We ran PBEsol on Hf2RhZn intermetallic in P4/mmm, no. 123 and found that its formation energy is -0.5 eV/atom.

When KNCO in R3m, no. 160 is calculated with HISS, the calculated band gap is 6.5 eV.

When the (100) surface of Pd2SeS3 in P21 (17.3 Å film) is calculated with r2SCAN, the surface energy is 0.6 J/m2.

When Cd3Al2GaAs3Se3 in Cm is calculated with OFR2, the mean electron effective mass is 0.09 m_e.